{"compound": "Ag3Cu2", "space_group": "P4/nmm, tetragonal", "system": "(101) surface plane, 5.6 Å film", "method": "DFT-r2SCAN", "average distance from each atom to its closest neighbor [Å]": 2.625, "slab thickness d between the centres of the outermost atoms [Å]": 6.103, "minimum nearest-neighbour distance [Å]": 2.403}
{"compound": "BeS2Zn", "system": "(010) film, about 12 Å thick ({10-10} on the underlying hexagonal axes), with Te for the outermost S", "method": "DFT-PBEsol", "average distance from each atom to its closest neighbor [Å]": 2.185, "distance between the outermost atomic planes [Å]": 11.49, "separation between a replacement atom and the closest atom in the rest of the thin film [Å]": 2.387}
{"compound": "CaLaCo4Ge4", "space_group": "P4/mmm", "system": "(101) surface, 7.4 Å film", "method": "DFT-r2SCAN", "average distance from each atom to its closest neighbor [Å]": 2.381, "slab thickness d between the centres of the outermost atoms [Å]": 6.461, "minimum nearest-neighbour distance [Å]": 2.174}
{"compound": "Os2Si2Y", "space_group": "I4/mmm, tetragonal", "system": "(100) surface plane, 4.1 Å film", "method": "DFT-r2SCAN", "average distance from each atom to its closest neighbor [Å]": 2.516, "slab thickness d between the centres of the outermost atoms [Å]": 2.817, "minimum nearest-neighbour distance [Å]": 2.452}
{"compound": "BaS3", "space_group": "Aea2, orthorhombic", "system": "(100) surface plane, 10.3 Å film", "method": "DFT-HSE06", "average distance from each atom to its closest neighbor [Å]": 2.326, "slab thickness d between the centres of the outermost atoms [Å]": 8.831, "minimum nearest-neighbour distance [Å]": 2.065}
{"compound": "NiZn3Zr4", "space_group": "P4/mmm, tetragonal", "system": "(110) surface plane, 4.6 Å film", "method": "DFT-r2SCAN", "average distance from each atom to its closest neighbor [Å]": 2.676, "slab thickness d between the centres of the outermost atoms [Å]": 2.662, "minimum nearest-neighbour distance [Å]": 2.453}
{"compound": "Cu5Sb", "system": "(010) film, about 8 Å thick, with Bi for the outermost Sb", "method": "DFT-PBEsol", "average distance from each atom to its closest neighbor [Å]": 2.493, "distance between the outermost atomic planes [Å]": 6.505, "separation between a replacement atom and the closest atom in the rest of the thin film [Å]": 2.713}
{"compound": "Ag2CdGeSe2Te2", "space_group": "Fmm2, orthorhombic", "system": "(110) surface plane, 15.3 Å film", "method": "DFT-PBEsol", "average distance from each atom to its closest neighbor [Å]": 2.548, "slab thickness d between the centres of the outermost atoms [Å]": 15.49, "minimum nearest-neighbour distance [Å]": 2.390}
{"compound": "MoSn5", "space_group": "I4/mcm, tetragonal", "system": "(100) surface plane, 3.6 Å film", "method": "DFT-r2SCAN", "average distance from each atom to its closest neighbor [Å]": 2.773, "slab thickness d between the centres of the outermost atoms [Å]": 2.026, "minimum nearest-neighbour distance [Å]": 2.763}
{"compound": "LaZnAs2", "system": "(100) film, about 8 Å thick (on the ordered crystal's own axes), with Ag for the outermost Zn", "method": "DFT-PBEsol", "average distance from each atom to its closest neighbor [Å]": 2.619, "distance between the outermost atomic planes [Å]": 7.953, "separation between a replacement atom and the closest atom in the rest of the thin film [Å]": 2.454}
{"compound": "Ga4Mg5Zn", "space_group": "P4/mmm, tetragonal", "system": "(110) surface plane, 7.0 Å film", "method": "DFT-r2SCAN", "average distance from each atom to its closest neighbor [Å]": 2.862, "slab thickness d between the centres of the outermost atoms [Å]": 5.005, "minimum nearest-neighbour distance [Å]": 2.790}
{"compound": "Hf2Ta3", "space_group": "C2/m, monoclinic", "system": "(001) surface plane, 11.6 Å film", "method": "DFT-r2SCAN", "average distance from each atom to its closest neighbor [Å]": 2.777, "slab thickness d between the centres of the outermost atoms [Å]": 10.95, "minimum nearest-neighbour distance [Å]": 2.662}